{"compound": "WTiMo2S8", "space_group": "P3m1", "system": "Nb substituting for Mo (site 1 of 2), 1 in 6", "method": "r2SCAN+D3(BJ)", "cell length a [Å]": 3.221, "lattice parameter c [Å]": 24.39, "avg. dopant–NN distance (6 neighbors) [Å]": 2.446, "volume change per atom [%]": 0.490}
{"compound": "NbCo2Al3", "space_group": "P4/mmm", "method": "r²SCAN", "cell length a [Å]": 2.839, "lattice parameter c [Å]": 9.685}
{"compound": "monoclinic YScTa₂O₈ (yttrium scandium tantalum oxide)", "space_group": "C2", "method": "r²SCAN", "cell length a [Å]": 6.876, "cell length b [Å]": 10.78, "lattice parameter c [Å]": 5.006, "density ρ [g/cm3]": 7.389, "mean nearest-neighbour distance [Å]": 1.956, "mean nearest-neighbour (NN) distance of yttrium for a coordination number of 8 [Å]": 2.338}
{"compound": "ε-Fe2N-type ditungsten carbide", "system": "gold incorporated on the tungsten sublattice, substituted fraction x = 1/18", "method": "r²SCAN", "cell length a [Å]": 5.245, "lattice parameter c [Å]": 4.773, "avg. dopant–NN distance (3 neighbors) [Å]": 2.332, "volume change per atom [%]": 1.258}
{"compound": "Hf3Zr3C2N4", "space_group": "P3m1", "method": "r²SCAN", "cell length a [Å]": 3.253, "lattice parameter c [Å]": 15.93}
{"compound": "cubic Fe₇InN₂ (iron indium nitride)", "space_group": "Fm3̄m", "system": "zinc incorporated on the indium sublattice, substituted fraction x = 1/4", "method": "r²SCAN", "cell length a [Å]": 7.668, "avg. dopant–NN distance (12 neighbors) [Å]": 2.673, "volume change per atom [%]": -0.867}
{"compound": "orthorhombic Co-Ni compound Co₃Ni₅", "space_group": "Cmmm", "system": "iron incorporated on the nickel sublattice (site 3 of 3), substituted fraction x = 1/20", "method": "r²SCAN", "cell length a [Å]": 6.884, "cell length b [Å]": 7.142, "lattice parameter c [Å]": 3.470, "avg. dopant–NN distance (12 neighbors) [Å]": 2.487, "volume change per atom [%]": 0.415}
{"compound": "Pb7S5Se2", "space_group": "C2/m", "system": "Sn substituting for Pb (site 1 of 4), 1 in 21", "method": "r²SCAN", "cell length a [Å]": 7.378, "cell length b [Å]": 4.261, "lattice parameter c [Å]": 24.50, "avg. dopant–NN distance (6 neighbors) [Å]": 2.957, "volume change per atom [%]": -0.223}
{"compound": "Nb2CuZn3", "space_group": "P63/mmc", "system": "Li substituting for Zn, 1 in 18", "method": "r²SCAN", "cell length a [Å]": 5.026, "lattice parameter c [Å]": 7.918, "avg. dopant–NN distance (12 neighbors) [Å]": 2.693, "volume change per atom [%]": -0.159}
{"compound": "Cs2PbBr4", "space_group": "C2/m", "method": "HSE", "cell length a [Å]": 14.36, "cell length b [Å]": 4.654, "lattice parameter c [Å]": 9.600, "density ρ [g/cm3]": 4.538, "mean nearest-neighbour distance [Å]": 3.228, "cell angle beta (conventional cell) [deg]": 115.3}
{"compound": "orthorhombic Nb-W-Mo compound NbW₄Mo₂", "space_group": "Fmm2", "method": "r²SCAN", "cell length a [Å]": 3.176, "cell length b [Å]": 4.497, "lattice parameter c [Å]": 31.52, "density ρ [g/cm3]": 15.05, "mean nearest-neighbour distance [Å]": 2.732, "minimum nearest-neighbour distance [Å]": 2.721}
{"compound": "Sn3Ge5S3Te5", "space_group": "Pm", "system": "Sb substituting for Te (site 2 of 5), 10% Sb", "method": "r2SCAN+rVV10", "cell length a [Å]": 8.610, "cell length b [Å]": 4.121, "lattice parameter c [Å]": 11.91, "avg. dopant–NN distance (6 neighbors) [Å]": 2.933, "volume change per atom [%]": -1.998}
{"compound": "monoclinic NaSr₂RuO₆ (sodium strontium ruthenium oxide)", "space_group": "P2₁/c", "method": "r²SCAN", "cell length a [Å]": 5.654, "cell length b [Å]": 5.833, "lattice parameter c [Å]": 9.823}
{"compound": "rhombohedral K₄BeAs₂ (potassium beryllium arsenide)", "space_group": "R3̄m", "system": "tellurium incorporated on the arsenic sublattice, substituted fraction x = 1/8", "method": "r²SCAN", "cell length a [Å]": 5.764, "lattice parameter c [Å]": 26.22, "mean dopant–nearest-neighbour distance [Å]": 2.282, "volume change per atom [%]": 4.611}
{"compound": "hexagonal Ba-Ca-Al-Sn compound Ba₄CaAl₅Sn", "space_group": "P6̄m2", "system": "bismuth incorporated on the tin sublattice, substituted fraction x = 1/4", "method": "r²SCAN", "cell length a [Å]": 5.960, "lattice parameter c [Å]": 11.01, "avg. dopant–NN distance (5 neighbors) [Å]": 3.540, "volume change per atom [%]": 0.122}
{"compound": "cubic Li-Zr-Rh-Pb compound LiZrRhPb", "space_group": "F4̄3m", "method": "r²SCAN", "cell length a [Å]": 6.524}
{"compound": "tetragonal Ba-Ca-Mg-Au compound BaCaMgAu₂", "space_group": "I4̄m2", "system": "silver incorporated on the magnesium sublattice, substituted fraction x = 1/5", "method": "r²SCAN", "cell length a [Å]": 4.587, "lattice parameter c [Å]": 13.22, "avg. dopant–NN distance (8 neighbors) [Å]": 3.111, "volume change per atom [%]": -0.765}
{"compound": "orthorhombic yttrium scandate", "space_group": "Imma", "system": "barium incorporated on the yttrium sublattice, substituted fraction x = 1/6", "method": "r²SCAN", "cell length a [Å]": 5.651, "cell length b [Å]": 8.139, "lattice parameter c [Å]": 5.573, "avg. dopant–NN distance (5 neighbors) [Å]": 2.563, "volume change per atom [%]": 2.471}
{"compound": "tetragonal neodymium vanadate", "method": "GGA-PBEsol", "cell length a [Å]": 7.280, "lattice parameter c [Å]": 6.369, "experiment": "a = 7.331, c = 6.436 Å (zircon, powder XRD Rietveld)"}
{"compound": "tetragonal Zr-In-Al compound Zr₂InAl", "space_group": "I4̄m2", "method": "r²SCAN", "cell length a [Å]": 4.168, "lattice parameter c [Å]": 9.716, "density ρ [g/cm3]": 6.380, "mean nearest-neighbour distance [Å]": 2.947, "minimum nearest-neighbour distance [Å]": 2.947}
{"compound": "orthorhombic Al₂BiSbO₈", "space_group": "Cmmm", "system": "silicon incorporated on the aluminum sublattice, substituted fraction x = 1/4", "method": "r²SCAN", "cell length a [Å]": 6.427, "cell length b [Å]": 6.425, "lattice parameter c [Å]": 6.225, "avg. dopant–NN distance (6 neighbors) [Å]": 1.833, "volume change per atom [%]": 0.428}
{"compound": "tetragonal Ti-Mo-Al compound TiMo₅Al₂", "space_group": "P4̄m2", "method": "r²SCAN", "cell length a [Å]": 4.974, "lattice parameter c [Å]": 4.930}
{"compound": "hexagonal Y-Ru-Fe compound Y₂RuFe₃", "space_group": "P6₃/mmc", "method": "GGA-PBEsol", "cell length a [Å]": 5.036, "lattice parameter c [Å]": 8.547}
{"compound": "tetragonal Rh₂Ni₂AsP", "space_group": "P4mm", "method": "GGA-PBEsol", "cell length a [Å]": 3.509, "lattice parameter c [Å]": 5.986, "density ρ [g/cm3]": 9.665, "mean nearest-neighbour distance [Å]": 2.284, "average distance from Rh to the nearest atom [Å]": 2.299}